low-density non-crystalline InGaZnO4 (mass density 5.53 g/cm³), In atom (with a share of the trapped electrons; neighbours O at 2.09, 2.23, 2.38 and 2.40 Å; nearest metal Zn at 2.65 Å; 1.89 Å from the defect) at an O vacancy (charge 0; the missing O was bonded to 1 In, 1 Ga and 2 Zn; nearest metals In at 1.9 Å, Zn at 2.0 Å, Zn at 2.2 Å, Ga at 2.3 Å and Zn at 3.6 Å) / LAK on r²SCAN geometries (remark: such values missed their lab check, which had only other elements; a learned potential made the glass) / ¹¹⁵In NQCC (C_Q): -363 MHz / asymmetry parameter of the nuclear quadrupole interaction: 0.48
amorphous In-Ga-Zn oxide (In:Ga:Zn = 2:1:3), In atom (bonded to 5 O; 2.65 Å from the defect) at interstitial H (charge +1; as a hydroxyl; nearest metals Zn at 2.5 Å, In at 2.7 Å, In at 2.7 Å, In at 2.7 Å and Zn at 2.9 Å) / LAK on r²SCAN geometries (remark: such values missed their lab check, which had only other elements; a learned potential made the glass; includes a lasting rearrangement of the glass) / ¹¹⁵In NQCC (C_Q): 133 MHz
amorphous In-Ga oxide (In:Ga = 1:2), In atom (bonded to 4 O at 2.05 to 2.12 Å), defect-free, quenched sample 1 / r²SCAN with semicore states (remark: such values missed their lab check, which had only other elements; a learned potential made the glass) / ¹¹⁵In NQCC (C_Q): -259 MHz
a-In–Ga–Zn–O with cation ratio In:Ga:Zn = 1:1:2, In atom (bonded to 5 O; 3.10 Å from the defect) at interstitial H (charge -1; as a hydroxyl; nearest metals Ga at 2.3 Å, Zn at 2.4 Å, Zn at 2.5 Å, Zn at 2.5 Å and In at 3.1 Å) / HSE06 on r²SCAN geometries (remark: such values missed their lab check, which had only other elements; a learned potential made the glass; it may ionize in a larger cell; metals trap two of the electrons, and in HSE06 such forms are almost never as stable as charge +1) / ¹¹⁵In NQCC (C_Q): -293 MHz
amorphous In-Ga oxide (In:Ga = 1:5), In atom (bonded to 6 O; 3.99 Å from the defect) at interstitial H (charge -1; as a hydroxyl; nearest metals Ga at 2.5 Å, In at 2.5 Å, Ga at 2.5 Å, Ga at 2.8 Å and In at 2.9 Å) / LAK on r²SCAN geometries (remark: such values missed their lab check, which had only other elements; a learned potential made the glass; metals trap two of the electrons, and in HSE06 such forms are almost never as stable as charge +1) / ¹¹⁵In NQCC (C_Q): 113 MHz
a-In–Ga–Zn–O with cation ratio In:Ga:Zn = 3:2:1, In atom (bonded to 5 O; 2.86 Å from the defect) at an O vacancy (charge 0; the missing O was bonded to 2 In and 2 Ga; nearest metals In at 1.9 Å, Ga at 2.2 Å, In at 2.3 Å, Ga at 2.4 Å and In at 2.9 Å) / HSE06 on r²SCAN geometries (remark: such values missed their lab check, which had only other elements; a learned potential made the glass) / ¹¹⁵In NQCC (C_Q): 92 MHz
a-In–Ga–Zn–O with cation ratio In:Ga:Zn = 4:1:1, In atom (bonded to 6 O; 3.93 Å from the defect) at an O vacancy (charge +2; the missing O was bonded to 2 In and 1 Ga; nearest metals In at 2.1 Å, In at 2.2 Å, Ga at 2.2 Å, In at 3.2 Å and In at 3.9 Å) / HSE06 on r²SCAN geometries (remark: such values missed their lab check, which had only other elements; a learned potential made the glass) / ¹¹⁵In NQCC (C_Q): -301 MHz
a-In–Ga–Zn–O with cation ratio In:Ga:Zn = 2:3:1, In atom (bonded to 5 O and 1 H; to 6 O without the defect; 1.92 Å from the defect) at an O vacancy holding two H (charge +2; as one H on metal and a hydroxyl; the missing O was bonded to 2 In, 1 Ga and 1 Zn; nearest metals Ga at 1.8 Å, In at 2.2 Å, Zn at 2.5 Å, In at 2.5 Å and In at 3.6 Å) / DFT-r2SCAN (remark: such values missed their lab check, which had only other elements; a learned potential made the glass; the sign means little, as η is near 1) / ¹¹⁵In NQCC (C_Q): 171 MHz / asymmetry parameter of the nuclear quadrupole interaction: 0.99
amorphous In-Ga-Zn oxide (In:Ga:Zn = 2:1:1), In atom (bonded to 5 O and 1 H; to 6 O without the defect; 2.18 Å from the defect) at an O vacancy holding one H (charge +1; as H on metal; the missing O was bonded to 3 In and 1 Zn; nearest metals In at 1.9 Å, In at 2.2 Å, In at 2.3 Å, Ga at 3.5 Å and Zn at 3.5 Å) / DFT-r2SCAN (remark: such values missed their lab check, which had only other elements; a learned potential made the glass; includes a lasting rearrangement of the glass) / ¹¹⁵In NQCC (C_Q): 117 MHz / asymmetry parameter of the nuclear quadrupole interaction: 0.51
amorphous In-Ga oxide (In:Ga = 2:1), In atom (neighbours O at 2.10, 2.21, 2.22, 2.22 and 2.33 Å; H at 1.88 Å; nearest metal Ga at 3.04 Å; 1.88 Å from the defect) at an O vacancy holding two H (charge 0; as two H on metals; the missing O was bonded to 3 In and 1 Ga; nearest metals Ga at 1.9 Å, In at 2.2 Å, In at 2.3 Å, In at 2.5 Å and In at 3.4 Å) / LAK on r²SCAN geometries (remark: such values missed their lab check, which had only other elements; a learned potential made the glass) / ¹¹⁵In NQCC (C_Q): -111 MHz / asymmetry parameter of the nuclear quadrupole interaction: 0.61
a-In–Ga–Zn–O with cation ratio In:Ga:Zn = 1:2:1, In atom (bonded to 5 O; 2.49 Å from the defect) at interstitial H (charge +1; as a hydroxyl; nearest metals In at 2.5 Å, Ga at 2.5 Å, In at 2.6 Å, Ga at 3.0 Å and Ga at 3.0 Å) / DFT-r2SCAN (remark: such values missed their lab check, which had only other elements; a learned potential made the glass; includes a lasting rearrangement of the glass) / ¹¹⁵In NQCC (C_Q): -212 MHz / asymmetry parameter of the nuclear quadrupole interaction: 0.84
a-InZnO (In:Zn = 1:1), In atom (bonded to 5 O; 3.52 Å from the defect) at interstitial H (charge +1; as a hydroxyl; nearest metals Zn at 2.5 Å, In at 2.6 Å, In at 2.6 Å, Zn at 2.6 Å and Zn at 2.9 Å) / HSE06 on r²SCAN geometries (remark: such values missed their lab check, which had only other elements; a learned potential made the glass; includes a lasting rearrangement of the glass) / ¹¹⁵In NQCC (C_Q): -104 MHz